Simulation summary

| compound | system | theory | remark | result |
|---|---|---|---|---|
| monoclinic HfO2(001) (aminated, bridging NH2: 3.8 nm⁻², bridging OH: 3.8 nm⁻²) | HfCl4 adsorbed on a full inhibitor layer of aniline (bound by aniline + NH2* → C6H6N* + NH3; 3.8 per nm²), less one molecule per cell,, 1.06 nm² cell | transition-state theory on optB88-vdW//r2SCAN+rVV10 | not checked against measurements; the slab has a lower form; with estimated vibrations | Arrhenius activation energy for molecular desorption (250 °C) 1.81 eV; log10 k_des (k_des in s⁻¹) for desorption of the intact molecule at 150 °C -3.3; log10 k_des (k_des in s⁻¹) for desorption of the intact molecule at 250 °C 0.8; log10 k_des (k_des in s⁻¹) for desorption of the intact molecule at 350 °C 3.6 |
| clean copper (110) surface | reaction Hf(NMe2)4 → C8H23HfN4* + H* (by C-H scission; Hf(NMe2)4 = tetrakis(dimethylamido)hafnium) at a full inhibitor layer of aniline (bound by aniline → C6H6N* + ½ H2; 3.7 per nm²), less one molecule per cell,, 1.08 nm² cell | optB88-vdW//r2SCAN+rVV10 | not checked against measurements | saddle-point energy relative to the isolated reactants -0.95 eV; activation barrier relative to the adsorbed state 0.62 eV; reaction energy from the separated reactants to the adsorbed products -0.98 eV |
| TiN (100), bare | reaction [C5H7N2]* + Mo(CO)6 → [C5H7N2]Mo(CO)5* + CO at a full inhibitor layer of 1,3-dimethylimidazol-2-ylidene (bound by IMe → C5H7N2* + ½ H2; 3.4 per nm²), 1.78 nm² cell, gas at 10 Pa | transition-state theory on rev-vdW-DF2//r2SCAN+rVV10 | not checked against measurements; from a constrained structure, not a true saddle; its electronic state is in doubt; the adsorbed precursor is ionized, so this holds only at about one per cell; with estimated vibrations | lg(k/s⁻¹) for the reaction starting from the adsorbed state, 250 °C -22.1 |
| bare W(110) | bis(diethylamino)silane adsorbed on a full inhibitor layer of butanethiol (bound by BuSH → C4H9S* + ½ H2; 6.1 per nm²), less one molecule per cell,, 1.48 nm² cell | r2SCAN+rVV10 | the reference layer relaxed to a lower form | smallest adsorbate–inhibitor H–H separation 2.26 Å; z(Si, precursor) − z(top heavy atom, undisturbed layer) 1.7 Å; q_Bader of the adsorbed molecule 0.01 e |
| clean ruthenium (0001) surface | Si(NCO)4 adsorbed, 1.01 nm² cell | transition-state theory on rev-vdW-DF2//r2SCAN+rVV10 | this method missed its lab check on desorption | Arrhenius activation energy for molecular desorption (250 °C) 2.41 eV; log10 k_des (k_des in s⁻¹) for desorption of the intact molecule at 150 °C -5.8; log10 k_des (k_des in s⁻¹) for desorption of the intact molecule at 250 °C -0.3; log10 k_des (k_des in s⁻¹) for desorption of the intact molecule at 350 °C 3.4; log10 k_des (k_des in s⁻¹) for desorption of the intact molecule at 450 °C 6.1 |
| amorphous SiO2 with 4.1 OH per nm² | bis(ethylcyclopentadienyl)ruthenium adsorbed on a full inhibitor layer of phenol (bound by phenol + OH* → C6H5O* + H2O; 4.1 per nm²), 1.45 nm² cell | HSE06-D3(BJ)//r2SCAN+rVV10 | not checked against measurements; one patch of a glass that a learned potential made; the slab has a lower form | molecular adsorption energy (negative if bound) -0.94 eV |
| bare Ir(111) | reaction MoF6 → MoF5* + F*, 1.02 nm² cell, gas at 10 Pa | transition-state theory on optB88-vdW//r2SCAN+rVV10 | r2SCAN+rVV10 missed its lab check on sticking probabilities; a higher saddle may lie on the way; the adsorbed molecule has a nearly broken bond; the product can fall back, so it assumes a further step that takes 1 s; the product is barely a minimum; the saddle may be that of another motion | log10 of the net rate per site in s⁻¹ at 150 °C, for this reaction in the absence of competing ones -10.0; log10 of the net rate per site in s⁻¹ at 250 °C, for this reaction in the absence of competing ones -10.5; log10 of the net rate per site in s⁻¹ at 350 °C, for this reaction in the absence of competing ones -10.8; log10 of the net rate per site in s⁻¹ at 450 °C, for this reaction in the absence of competing ones -11.0 |
| a-Si3N4 slab terminated by NH2 (4.3 nm⁻²) and NH (4.3 nm⁻²) | reaction N-H* + Mn(EtCp)2 → N-Mn(EtCp)* + EtCpH (Mn(EtCp)2 = bis(ethylcyclopentadienyl)manganese), 1.16 nm² cell, gas at 10 Pa | transition-state theory on optB88-vdW//r2SCAN+rVV10 | r2SCAN+rVV10 missed its lab check on sticking probabilities; crowded by its periodic images; includes a change of spin, on which the methods differ by about 1 eV; its edge-sharing tetrahedra may be unusually reactive; one patch of a glass that a learned potential made; the slab has a lower form | Arrhenius activation energy at 250 °C, relative to the adsorbed state 1.53 eV |
| Mo native oxide, modeled as a-MoO3 with 4.1 OH/nm² | reaction [C5H4N]H* + MoCl5 → [C5H4N]MoCl4* + HCl at a full inhibitor layer of pyridine (bound by pyridine → C5H4N* + H*; 2.0 per nm²), less one molecule per cell,, 1.46 nm² cell | HSE06-D3(BJ)//r2SCAN+rVV10 | not checked against measurements; one patch of a glass that a learned potential made | reaction energy from the separated reactants to the adsorbed products -0.50 eV; reaction energy from the separated reactants to the separated products 0.10 eV |
| amorphous Al2O3 slab terminated by 7.2 F per nm² | reaction Hf(NEtMe)4 → Hf(NEtMe)3* + NEtMe* (Hf(NEtMe)4 = tetrakis(ethylmethylamido)hafnium), 2.22 nm² cell | r2SCAN+rVV10 | not checked against measurements; one patch of a glass that a learned potential made; the slab has a lower form | reaction energy from the separated reactants to the adsorbed products, with the surface annealed -4.00 eV |
| clean molybdenum (110) surface | reaction [C4H9S]* + MoF6 → F* + [C4H9S]MoF5* at a full inhibitor layer of butanethiol (bound by BuSH → C4H9S* + ½ H2; 5.9 per nm²), 1.54 nm² cell | r2SCAN+rVV10 | not checked against measurements; from a constrained structure, not a true saddle; the top may be a constrained point on the way into the layer | saddle-point energy relative to the isolated reactants 0.09 eV |